We ran PET-MAD-S 1.6 (machine-learned potential) on AgGaSn2 [P4/mmm] and found that its lowest optical phonon at the zone centre (negative if imaginary) is 30.93 cm⁻¹.